[GGA-PBEsol] MgLiCuSnS4 (I-4), +2% biaxial strain in the (001) plane: E_strained − E_unstrained = 2.858 meV atom⁻¹, mean in-plane stress (negative in compression) = 1.076 GPa